Calculated properties

We ran WC on LaCeCl6 in P-6 and found that its largest atomic spin magnetic moment is 0.989 Bohr magnetons.
When MgFeS2O8 in C2/m (1 + 1 superlattice) is calculated with GGA-PBE, the largest atomic spin magnetic moment is 3.608 Bohr magnetons.
When V2Cs2I3Br3 in P-3m1 ((2+2) SL) is calculated with r²SCAN (remark: not the ground state), the largest atomic spin magnetic moment is 2.674 Bohr magnetons.
We ran GGA-PBE on α-FeSO4 and found that its largest atomic spin magnetic moment is 3.344 Bohr magnetons. Experimentally, it has an ordered moment of 4.1 μB (orthorhombic, for Fe, 4.2 K).